Computed values

Within HSE06, Rb3LuBr5Cl (P1) is found to have a mixing enthalpy with respect to R-3 Rb<sub>3</sub>LuCl<sub>6</sub> and R-3 Rb<sub>3</sub>LuBr<sub>6</sub> of -1.598 meV atom⁻¹.